Computed values

Au₅Ag₃In₆Sn₂ [Pmm2], neutral antisite In on the Ag sublattice (site 3 of 3), 32 atoms/cell by r2SCAN => density of states within about 0.4 eV of the Fermi level 0.297 states/eV per atom
L10 CoPt [P4/mmm], Mn substituting for Co, 6.25% Mn by PBEsol => density of states within about 0.4 eV of the Fermi level 1.173 states/eV per atom, spin polarisation near the Fermi level -48.37 %, net spin moment of the cell 37.25 μB, largest spin moment on one atom 3.358 μB
Hf₄AlC₃ [P6₃/mmc], neutral H at an interstitial site, 48 atoms/cell by optPBE-vdW => density of states within about 0.4 eV of the Fermi level 0.206 states/eV per atom
Cr₃C₂ [Cmcm], Mo incorporated on the Cr sublattice (site 2 of 2), 1/18 substitution by v2-sregTM => density of states within about 0.4 eV of the Fermi level 0.780 states/eV per atom
Ge [C2/m] by OFR2 => density of states within about 0.4 eV of the Fermi level 0.465 states/eV per atom
V₄PdAu₃Ni₁₆ [P-43m] by r2SCAN (remark: doubtful: the average over energy may be far from the value at the Fermi level itself, and can even change the other way) => density of states within about 0.4 eV of the Fermi level 1.038 states/eV per atom
Au₂CuAgGe₈P₈ [P2] by LDA => density of states within about 0.4 eV of the Fermi level 0.328 states/eV per atom
TiMoSi [Pnma], neutral antisite Mo on the Si sublattice, 24 atoms/cell by r2SCAN => density of states within about 0.4 eV of the Fermi level 0.587 states/eV per atom
Au₄Ag₅InSn₂ [P3m1] by r²SCAN+rVV10 => density of states within about 0.4 eV of the Fermi level 0.288 states/eV per atom
Ca₂Co₃O₈ [C2/m], N incorporated on the O sublattice (site 1 of 3), 1/16 substitution by HSE06 (remark: doubtful: the cell isn't fully relaxed) => density of states within about 0.4 eV of the Fermi level 0.021 states/eV per atom, spin polarisation near the Fermi level -99.74 %, net spin moment of the cell 7 μB, largest spin moment on one atom 0.990 μB
HfSnS3Te [P3m1], P substituting for S (site 1 of 3), 1 in 12 by optB88-vdW => density of states within about 0.4 eV of the Fermi level 0.300 states/eV per atom
Ba₂MgGa₄Al₃ [P-4m2], neutral Ba vacancy, 30 atoms/cell by SOGGA => density of states within about 0.4 eV of the Fermi level 0.369 states/eV per atom